Simulation summary

formula, symmetry, case, method, calculated energy gap [eV]
orthorhombic BaZrF6, No. 67, ε_biax = +1.5% in the (001) plane, GGA-PBEsol, 6.53